amorphous In-Ga-Zn oxide (In:Ga:Zn = 3:2:1), O atom (bonded to 2 In, 1 Ga and 2 Zn; to 2 In, 1 Ga and 1 Zn without the defect; 3.01 Å from the defect) at interstitial H (charge -1; as a hydroxyl; nearest metals Ga at 2.3 Å, Zn at 2.5 Å, Ga at 2.6 Å, In at 2.8 Å and In at 2.8 Å) by r2SCAN (remark: such values missed their lab check; a learned potential made the glass; metals trap two of the electrons, and in HSE06 such forms are almost never as stable as charge +1; includes a lasting rearrangement of the glass) => ¹⁷O quadrupolar coupling constant C_Q 3.45 MHz, electric field gradient asymmetry parameter 0.64
amorphous In-Ga-Zn-O (In:Ga:Zn = 5:1:6), O atom (bonded to 3 In and 1 Zn at 1.94 to 2.25 Å), defect-free quenched configuration #3 by r²SCAN with semicore states (remark: such values missed their lab check; a learned potential made the glass; the sign means little, as η is near 1) => ¹⁷O quadrupolar coupling constant C_Q -1.91 MHz
amorphous In-Ga-Zn-O (In:Ga:Zn = 4:1:1), O atom (bonded to 2 In and 1 Ga; 3.47 Å from the defect) at an O vacancy (charge 0; the missing O was bonded to 2 In and 1 Ga; nearest metals In at 1.6 Å, In at 1.8 Å, Ga at 2.8 Å, In at 3.2 Å and In at 3.9 Å) by r2SCAN (remark: such values missed their lab check; a learned potential made the glass; includes a lasting rearrangement of the glass) => ¹⁷O quadrupolar coupling constant C_Q 4.85 MHz, electric field gradient asymmetry parameter 0.35
amorphous In-Ga-Zn-O (In:Ga:Zn = 3:1:1), O atom (bonded to 4 In; 2.57 Å from the defect) at an O vacancy (charge 0; the missing O was bonded to 4 In; nearest metals In at 1.9 Å, In at 2.0 Å, In at 2.6 Å, In at 2.6 Å and In at 3.6 Å) by r2SCAN (remark: such values missed their lab check; a learned potential made the glass) => ¹⁷O quadrupolar coupling constant C_Q -1.47 MHz, electric field gradient asymmetry parameter 0.69